{"compound": "ordered In₁.₅Al₀.₅F₃", "space_group": "#225", "method": "r2SCAN", "CBM effective mass [m₀]": 0.53}
{"compound": "C₆H₈Ag₂N₄O₆S", "space_group": "#2", "method": "r²SCAN+rVV10 shifted to the HSE06 gap", "calculated absorption threshold measured from the band-gap energy [eV]": 0.14, "absorption threshold for vertical transitions at α = 10 μm⁻¹ [eV]": 4.26, "589 nm absorption coefficient due to k-conserving transitions [per μm]": 0.00, "ideal solar cell efficiency η (thickness L = 0.5 μm, direct absorption) [%]": 6.8}
{"compound": "Y₂Ir", "space_group": "#62", "method": "r2SCAN", "density of states at the Fermi level with spin-orbit coupling [per eV per atom]": 1.00, "cohesive energy with SOC [eV/atom]": 5.58}
{"compound": "VTeI", "space_group": "#11", "method": "r²SCAN+rVV10 shifted to the HSE06 gap", "long-wavelength index of refraction": 3.18, "high-frequency dielectric constant": 10.1, "real part of the complex refractive index at 589 nm": 2.83, "Δn (long-wavelength limit)": 0.290, "optical birefringence at 589 nm": 0.394, "absorption threshold for vertical transitions at α = 1 μm⁻¹ [eV]": 1.08}
{"compound": "SrMg₂Al", "space_group": "#63", "method": "r2SCAN", "elastic stiffness C44 [GPa]": 17.0, "elastic stiffness C55 [GPa]": 42.1, "elastic stiffness C66 [GPa]": 25.1}
{"compound": "La6PtO12", "space_group": "R-3", "method": "r2SCAN", "μ_0M_s [T]": 0.076}
{"compound": "LiFe(CO₃)(SO₄)", "space_group": "#4", "method": "r²SCAN+U shifted to the HSE06 gap", "index of refraction for b-polarized light (589 nm)": 1.58, "index of refraction at 589 nm approximately perpendicular to the bc-plane": 1.59, "n (λ = 589 nm, E at 5° to c)": 1.73}
{"compound": "Na₂UV₂O₆", "space_group": "#12", "method": "r²SCAN+U", "b-axis hole effective mass [m₀]": 0.95, "hole effective mass at 14° from [101] [m₀]": 8.0, "hole effective mass at 10° from [10−1] [m₀]": 32}
{"compound": "HfZrO4", "space_group": "P4/nbm", "method": "r2SCAN", "K [GPa]": 227}
{"compound": "MgMnV(PO₄)₂F₂", "space_group": "#1", "method": "r²SCAN+U", "ΔE_f [eV/atom]": -2.69}
{"compound": "Ce₆PuCoSn₂", "space_group": "#225", "method": "r2SCAN", "mean Ce Bader volume [Å^3]": 23.2, "mean Pu Bader volume [Å^3]": 19.8, "mean Co Bader volume [Å^3]": 19.4, "mean Sn Bader volume [Å^3]": 41.9}
{"compound": "LaBN₂", "space_group": "#2", "method": "r2SCAN", "number of electrons in occupied 2p states per N atom": 4.0, "nitrogen 2p band centre (filled states only, valence band top at zero) [eV]": -2.46}
{"compound": "Ho3NSe3", "space_group": "C2/c", "method": "r2SCAN", "mean Ho Bader volume [Å^3]": 15.7, "mean N Bader volume [Å^3]": 18.7, "mean Se Bader volume [Å^3]": 33.7}
{"compound": "PO2F", "space_group": "P212121", "method": "r²SCAN+rVV10", "m_e* along a [m₀]": 0.54, "c-axis electron effective mass [m₀]": 0.61, "electron effective mass along the b axis [m₀]": 0.62}
{"compound": "La2PdCu3", "space_group": "Fmmm", "method": "r2SCAN", "spectral width of the hyperbolic regime [eV]": 0.00, "average interband contribution to Im(ε) in the 800–2500 nm range": 37}
{"compound": "Mn₂Cu₄InSn", "space_group": "#166", "method": "r2SCAN", "ΔE_f [eV/atom]": -0.03}